DFT results

We ran r2SCAN+rVV10 on a surface Al atom (bonded to 6 Ru and 3 Al, and to N, C and Co of the adsorbate; 0.2 Å below the adsorbate-free surface's top heavy atom) beside intact adsorbed Co(CO)3(NO) on bare RuAl(110) surface (1.00 nm⁻² coverage) (remark: at best metastable, as a reacted form is lower) and found that its length of the Al-Co bond to the adsorbed species is 2.45 Å.